Within PBE+D3(BJ), ordered AlSe₀.₅S₀.₅ (P6₃mc, #186) is found to have an average volume per atom of 22.9 Å3/atom.

Neutral Va_Si in ordered Sn₀.₅Si₀.₅O₂ (P-42₁m, #113) (vs. pure elements, 24 atoms/cell) was studied in PBEsol, where its ΔE_f equals 13.91 eV.

3R-tungsten disulfide was studied in PBE+D3(BJ), where its computed bandgap equals 0.89 eV. As measured, it has an optical gap of 2.07 eV (3R).

Within PBE, In2AlP2As (P3m1) is found to have a cell length a of 4.153 Å, a unit cell dimension c of 10.21 Å, a density of 4.285 g/cm^3, a mean nearest-neighbor separation of 2.499 Å and a closest atom–atom distance of 2.374 Å.

Within HSE06, a 2D form of ClHf₂PSSe (remark: doubtful) is found to have a VBM depth below vacuum of 5.68 eV.

AgIr₃ (Pm-3m, #221) was studied in LDA (remark: doubtful: it includes the strain energy of another functional's geometry), where its ΔH_mix from the Fm-3m end members Ir and Ag equals 473.7 meV atom⁻¹.

Within LDA, the (010) surface of CoNiAs2 (Pnnm) (12.5 Å film) is found to have a DOS near E_F (about ±0.2 eV) of 0.619 states/eV per atom.

Within PBEsol, neutral Va_Hf (site 2 of 2) in ordered Hf₀.₇₅Zr₀.₂₅O₂ (Pmm2, #25) (24-atom supercell) (remark: doubtful: the moment doesn't fit the electron count, so bands are partly filled on this k-mesh) is found to have a net spin magnetic moment per cell of 1.722 Bohr magnetons and a largest on-site spin moment of 0.322 Bohr magnetons.

the ordered Mg₂Si₀.₅Ge₀.₅ (11-20) surface (R-3m, #166) (11.2 Å slab) was studied in PBEsol, where its computed bandgap equals 0.16 eV.

Within MACE-MPA-0 (machine-learned potential), a 2D form of ordered Mg₀.₂₅Cd₀.₂₅Hg₀.₅Br₂ is found to have a mixing enthalpy ΔH_mix with respect to CdHgBr₄ and MgHgBr₄ in the same 2D structure of 1.087 meV atom⁻¹.

Within PBEsol, Bi_Se in a sheet of PtS₂Se₂Sn (x_Bi = 12.5%) (remark: doubtful) is found to have a DOS near E_F (about ±0.4 eV) of 0.197 states/eV per atom.

The (0001) surface of dhcp Al (P63/mmc) (11.6 Å film) was studied in PBE+D3, where its surface formation energy equals 1.07 J/m². Experimentally, Al (Fm-3m) has a mean surface energy of 1.1 J/m² (300 K, approximate).

the NiSi₄Ti (11-20) surface (R-3m, #166) (3.6 Å slab) was studied in LDA, where its E_vac − E_F equals 4.42 eV.

α-molybdenum disilicide was studied in PBE (remark: doubtful: it includes the strain energy of another functional's geometry), where its formation energy per atom equals -0.42 eV/atom. In experiments on it, the formation enthalpy is -31.48 kcal/mol, or -0.455 eV/atom (298 K).

C₆NbSrTa₂ (Cm, #8) was studied in PBE, where its mean Nb–neighbor distance (6 nearest neighbors) equals 2.262 Å and its mean Ta–neighbor distance (6 nearest neighbors) equals 2.232 Å.

Within r²SCAN, C₃GeSi₄ (P-43m, #215) (remark: doubtful) is found to have a DOS near E_F (about ±0.4 eV) of 0.088 states/eV per atom.

Within rev-vdW-DF2, Bi_Se (next to 1 Pt and 2 Sn) in PtSe₄Sn (P2/m, #10) (1 out of 16) is found to have a cell length a of 5.435 Å, a b-axis length of 3.865 Å, a unit cell dimension c of 6.709 Å, an average of the 3 shortest interatomic distances from the doping site of 2.951 Å and a change in average atomic volume of 0.685 %.

Within r²SCAN, ordered ZrSn₀.₅Ge₀.₅O₄ (I-42m, #121) is found to have a formation energy per atom of -2.73 eV/atom.

Within PBE, Pt_Pd (site 1 of 2) in HfPd₂Si₄Ta (Pm, #6) (ε_biaxial = -1%, strain plane (100) in the ordered-cell basis, Pt doping level 25%) is found to have a cell length a of 4.951 Å, a b-axis length of 3.578 Å, a unit cell dimension c of 7.188 Å, an average of the 6 shortest interatomic distances from the doping site of 2.605 Å and a change in average atomic volume of 0.050 %.

1T-hafnium disulfide was studied in revPBE, where its computed bandgap equals 0.96 eV. As measured, it has a band gap of 1.9 eV.

Within HSE06, neutral As_In in ordered InAs₀.₇₅P₀.₂₅ (P-43m, #215) (32-atom supercell) is found to have a computed width of the largest electronic gap close to E_F of 0.882 eV and a computed energy separation between the highest filled and lowest empty states of 0.882 eV.

The (001) surface of Ca2VN3 (C2/c) (5.7 Å film) was studied in CHGNet 0.3.0 (machine-learned potential), where its surface formation energy equals 0.59 J/m².

ordered GaSe₀.₇₅S₀.₂₅ (Cm, #8) was studied in r2SCAN+D3(BJ), where its average volume per atom equals 23.7 Å3/atom.

Within PBEsol+D3, Mg_Ga in ordered In₀.₅Ga₀.₂₅Al₀.₂₅Sb (P-4m2, #115) (1 out of 4) (remark: doubtful: it includes the strain energy of another functional's geometry) is found to have an energy of substitution of 0.20 eV.